Simulation summary

Crystal & Space group & Theory & Remark & Energy relative to the composition-weighted average of ZnO and ZnS in their P63mc forms [meV/atom] \\
\hline
Zn8SO7 & P3m1 & DFT-LDA & doubtful: it includes the strain energy of another functional's geometry & 44.17 \\